First-principles data

LaCuAl3 (I4mm)
functional: BLYP
energy of formation: -0.5 eV/atom

Hf4GaGeC2 (P-6m2)
functional: GGA-PBEsol
energy of formation: -0.9 eV/atom

InY2RbS4 (P-6m2, #187)
functional: PET-OMAD-S (machine-learned potential)
energy of formation: -1.7 eV/atom

Fe4Co5 (I4/mmm)
functional: MACE-MPA-0 (machine-learned potential)
energy of formation: 0.0 eV/atom

Al7Lu2Mg (P-4m2, #115)
functional: r²SCAN
energy of formation: -0.2 eV/atom

cubic double perovskite TaErBa2O6
functional: GGA-PBEsol
energy of formation: -3.2 eV/atom

ZrHfCSe (P6_3mc, #186)
functional: HSE
remark: doubtful: it includes the strain energy of another functional's geometry
energy of formation: -1.4 eV/atom

Ti2As (I4/mmm, #139)
functional: MS-B86bl
energy of formation: -0.9 eV/atom

TlGaAlP3 (P3m1)
functional: r²SCAN
energy of formation: -0.3 eV/atom

SrRuTeO6 (P312)
functional: BEEF-vdW
energy of formation: -1.6 eV/atom

In5NP4 (R3m)
functional: r²SCAN
energy of formation: -0.2 eV/atom

Ti2ZrZn (P4mm)
functional: DFT-LDA
energy of formation: -0.1 eV/atom

Sn2GePb2 (R-3m, #166)
functional: DFT-LDA
energy of formation: 0.2 eV/atom

IrNaSe2 (R3m, #160)
functional: r²SCAN
energy of formation: -0.7 eV/atom

Li2TeBr6 (P-31m, #162)
functional: optB88-vdW
energy of formation: -1.2 eV/atom

Sn2LaNaO6 (R3, #146)
functional: SevenNet-l3i5 (machine-learned potential)
energy of formation: -2.1 eV/atom

Ag4Rh (I4/m, #87)
functional: optB88-vdW
energy of formation: 0.1 eV/atom

Mo2Hf2C3 (I4/mmm, #139)
functional: RPA@r2SCAN
energy of formation: -0.5 eV/atom

In4PNSb2 (Amm2, #38)
functional: GGA-PBEsol
energy of formation: 0.1 eV/atom

Nb2ZrCN2 (Imm2, #44)
functional: HSE
remark: doubtful: it includes the strain energy of another functional's geometry
energy of formation: -1.2 eV/atom

Ir2CdGe2 (I4/mmm, #139)
functional: GGA-PBEsol
energy of formation: -0.1 eV/atom

PbGe3O8 (R-3, #148)
functional: GGA-PBEsol
energy of formation: -1.4 eV/atom

SnSi2CGe2 (Imm2, #44)
functional: GGA-PBEsol
energy of formation: 0.4 eV/atom

In3SbTe2 (P-3m1, #164)
functional: SCAN
energy of formation: -0.2 eV/atom